LiBiSe2 (space group R-3m) | r²SCAN+rVV10 | E_f -0.83 eV atom⁻¹